Simulation summary

1. gas-phase reaction TiPh(OMe)3 → Ti(OMe)3 + Ph: PBE0-D3(BJ) Ti-C distance to the leaving ligand in the reactant 2.084 Å, total Wiberg-Mayer bond order to the leaving ligand 0.79, relaxed force constant of the bond that breaks 202 N/m, Bader charge on the leaving ligand in the reactant -0.50 e, electronic dissociation energy to unrelaxed fragments 322 kJ/mol
2. gas-phase reaction Ti(nPr)Cl3 → TiCl3 + nPr: PBE0-D3(BJ) Ti-C distance to the leaving ligand in the reactant 2.019 Å, total Wiberg-Mayer bond order to the leaving ligand 0.94, relaxed force constant of the bond that breaks 208 N/m, Bader charge on the leaving ligand in the reactant -0.29 e, electronic dissociation energy to unrelaxed fragments 251 kJ/mol
3. the gas-phase reaction TiMe(OMe)3 → Ti(OMe)3 + Me: PBE0-D3(BJ) Ti-C distance to the leaving ligand in the reactant 2.080 Å, total Wiberg-Mayer bond order to the leaving ligand 0.87, relaxed force constant of the bond that breaks 194 N/m, Bader charge on the leaving ligand in the reactant -0.47 e, electronic dissociation energy to unrelaxed fragments 302 kJ/mol
4. the gas-phase reaction TiF4(CO) → TiF4 + CO: PBE0-D3(BJ) Ti-C distance to the leaving ligand in the reactant 2.732 Å, total Wiberg-Mayer bond order to the leaving ligand 0.15, relaxed force constant of the bond that breaks 10 N/m, Bader charge on the leaving ligand in the reactant 0.04 e, electronic dissociation energy to unrelaxed fragments 26 kJ/mol
5. gas-phase reaction Ti(CF3)(OMe)3 → Ti(OMe)3 + CF3: PBE0-D3(BJ) Ti-C distance to the leaving ligand in the reactant 2.158 Å, total Wiberg-Mayer bond order to the leaving ligand 0.69, relaxed force constant of the bond that breaks 178 N/m, Bader charge on the leaving ligand in the reactant -0.59 e, electronic dissociation energy to unrelaxed fragments 298 kJ/mol
6. gas-phase reaction Ti(iPr)4 → Ti(iPr)3 + iPr: PBE0-D3(BJ) Ti-C distance to the leaving ligand in the reactant 2.083 Å, total Wiberg-Mayer bond order to the leaving ligand 0.81, relaxed force constant of the bond that breaks 176 N/m, Bader charge on the leaving ligand in the reactant -0.47 e, electronic dissociation energy to unrelaxed fragments 288 kJ/mol